Simulation summary

| Crystal | Symmetry | Case | Functional | Remark | Computed Eg^dir [eV] | experiment |
|---|---|---|---|---|---|---|
| CdPbGeS4 | I-4, no. 82 | -1.2% biaxial strain in the (001) plane | HSE06@PBE | - | 3.082 | - |
| alpha-lithium aluminate | - | - | GW (G0W0@PBE) | - | 8.948 | - |
| Al3Ga2YN6 | Cm, no. 8 | - | HSE06@PBE | - | 3.576 | - |
| Al4As3PO16 | I-4, no. 82 | -3% uniaxial strain along [001] | HSE06@PBE | - | 6.344 | - |
| Pb3HfTi2O9 | Cmmm | at 6 GPa | r2SCAN meta-GGA | - | 2.478 | - |
| t-zirconia | - | +3.6% biaxial strain in the (001) plane | HSE06@PBE | - | 5.452 | ZrO2 (tetragonal, P42/nmc): smallest direct gap 5.87 eV (film, nanostructure, 5 nm layers in Al2O3 nanolaminate, Al2O3 absorption subtracted, optical transmission and reflection) |
| MoSSe | - | sheet, +0.5% biaxial strain in its plane | HSE06@PBE | - | 1.995 | - |
| ordered Hg0.25Cd0.75S0.5Se0.5 | P3m1, no. 156 | +1% biaxial strain in the (0001) plane | HSE06 hybrid DFT | - | 0.879 | - |
| wurtzite zinc sulfide | P6_3mc, no. 186 | - | HSEsol | - | 3.151 | band gap 3.91 eV (2H, 2 K, gap at Gamma) |
| HfSr2GeO6 | Fm-3m, no. 225 | at 5 GPa | GW (G0W0@PBEsol) | - | 6.715 | - |
| lanthanum tantalate | P-4m2, no. 115 | - | r2SCAN meta-GGA | - | 2.940 | - |
| Ga2YLaO6 | R32, no. 155 | +2% uniaxial strain along [0001] | DFT (PBEsol) | - | 3.900 | - |
| marcasite iron disulfide | - | - | GW (G0W0@PBE) | doubtful: differences from other cells or methods may come from unequal k-meshes, smearings or other settings | 1.072 | - |
| indium(I) iodide | F-43m, no. 216 | - | PBE0 | - | 3.526 | - |
| calcium nitride hydride | P-3m1, no. 164 | -3% uniaxial strain along [0001], other dimensions held | DFT (PBEsol) | - | 1.714 | - |
| B5P3As2 | R3m, no. 160 | -3% uniaxial strain along [0001] | DFT (PBEsol) | - | 2.543 | - |